Computed values

WSn₂ in P6₄22 by SevenNet-0 (machine-learned potential) -> volume per atom 20.0 Å3/atom
PbLaSn2O6 in R32 by DFT-PBE -> D_calc 7.649 g/cm3, mean NN distance 2.218 Å, length of lattice vector a 5.956 Å, unit-cell parameter c 14.40 Å, average nearest-neighbor distance at the 3-coordinate Pb site 2.537 Å